1. hydroxylated rutile SnO2(110), with 4.7 terminal OH and 4.7 bridging OH per nm², reaction O-SnI3* + H2O → O-SnI2(OH)* + HI (co-reactant's ligand exchange; following O-H* + SnI4 → O-SnI3* + HI; the grafted Sn is bonded to one O and one OH of the surface), cell area 1.29 nm²: r²SCAN+rVV10 (remark: sensitive to the slab's thickness; the saddle may be that of another motion; charges from the smooth valence density) net Bader charge of the reacting Sn at the TS 1.98 e, net Bader charge of the reacting I at the TS 0.04 e, net Bader charge of the reacting O at the TS -1.21 e, net Bader charge of the reacting H at the TS -0.02 e
2. wurtzite aluminium nitride (P63mc), Ca–Mg defect pair (Ca_{Al}–Mg_{Al}), charge -1, spin 1/2, about Cs symmetry, nucleus: Mg with 4 N at 2.00 to 2.08 Å, part of the defect, 2.08 Å from the atom with the most spin: PBEsol on HSE06 geometries ²⁵Mg quadrupolar coupling constant C_Q 9.73 MHz, net unpaired spin inside the atomic Voronoi polyhedron 0.002 electrons
3. gas-phase ligand exchange Ni(CH2CHCH2)Cp + SiF4 → NiCpF + SiF3CH2CHCH2: ωB97X-D3(BJ) triplet-path TS entropy, step 1 of 2, at 298 K and 1 bar with respect to infinitely separated reactants -142.6 J/(mol K), zero-point energy correction to the transition-state enthalpy of step 1 of 2 relative to separated reactants, triplet pathway -1.3 kJ mol⁻¹
4. a-Ru36Ta24N40, formed by rapid cooling of the melt: PBEsol (remark: its elements have begun to separate, so it may depend on the cell's size; a learned potential made the glass) typical distance from Ta to the nearest atom of the same element 3.09 Å, typical separation between each Ta atom and its closest Ru atom 2.68 Å, typical separation between each Ta atom and its closest N atom 2.01 Å, typical distance from Ru to the nearest atom of the same element 2.55 Å, typical separation between each Ru atom and its closest N atom 2.02 Å, typical distance from N to the nearest atom of the same element 2.67 Å
5. P substituting for Al at the coincidence interface of Al3Sc(111) with Ti-terminated TiN(111), one solute atom per 0.87 nm², with TiN strained -3.4% and -3.4% to fit a 1:4 surface-cell match at 0° rotation: RPBE (remark: the same calculation in r2SCAN missed its lab check; an idealized interface, with no sites tried inside the TiN; the conductor would break within itself first) Rice-Wang change in cleavage work per impurity atom (negative when embrittling), impurity left on the TiN side of the cleaved interface -0.65 eV
6. tetragonal NbAs (niobium monoarsenide) (I41md), decohesion between adjacent (001) planes, in the NbAs structure: r2SCAN (remark: this method missed its lab check; r2SCAN probably overstates the clean faces' magnetism; the clean faces are a reconstruction, which may need heat to form; leaves out plastic flow and lattice trapping) Griffith fracture toughness K_Ic (min. over crack front orientations) 0.71 MPa m^0.5, highest mode-I Griffith critical stress intensity K_G among all crack-front directions 0.73 MPa m^0.5
7. amorphous In-Ga-Zn oxide (In:Ga:Zn = 4:1:1), metal with a share of the trapped electrons at an O vacancy (charge 0): HSE06 on r²SCAN geometries (remark: such values missed their lab check; a learned potential made the glass; some sites aren't minima in HSE06) magnitude of the ⁷¹Ga quadrupole coupling constant C_Q, averaged over 8 sites where the metal is Ga 17.0 MHz, minimum absolute ⁷¹Ga quadrupolar coupling constant C_Q among 8 sites where that atom is Ga 10.3 MHz, absolute ⁷¹Ga C_Q (highest of 8 sites where that metal is Ga) 22.9 MHz, 1σ spread in the absolute ⁷¹Ga quadrupole coupling constant C_Q across 8 sites where the atom is Ga 4.5 MHz
8. H_i in a-Sn-Zn-O (Sn:Zn = 2:1): HISS (remark: a learned potential made the glass; not checked against measurements) σ over sites of the lowest single-hop barrier, proton hopping to another O, charge +1 0.16 eV